Calculated properties

Within GGA-PBEsol, YNi2Ga5 in Immm, No. 71 is found to have a B_0 of 109 GPa. Rh2Zn3 in I4/mmm, No. 139 was studied in r²SCAN, where its B_0 equals 168 GPa.